First-principles data

AlBNSb (space group R3m), (11-20)-oriented surface, 10.2 Å thick film by LDA (remark: doubtful: it includes the strain energy of another functional's geometry) → γ_surf 0.59 J m-2
CoPdNiSi6 (space group Imm2), (100)-oriented surface, 3.8 Å thick film by MACE-MPA-0 (machine-learned potential) → γ_surf 1.24 J m-2
Sr2OS (space group R-3m), (11-20)-oriented surface, 5.9 Å thick film by PET-MAD-S 1.6+D3(BJ) (machine-learned potential) → γ_surf 1.07 J m-2
BN (space group F-43m), (110) surface, 3.8 Å film by MS2 (remark: doubtful: it includes the strain energy of another functional's geometry) → γ_surf 3.33 J m-2